Simulation summary

compound & space group & system & theory & density of states within about 0.2 eV of the Fermi level [states/eV per atom] \\
\hline
PdAu3Al & C2/m & (110) surface, 11.4 Å film & r²SCAN+D3(BJ)-ATM & 0.297 \\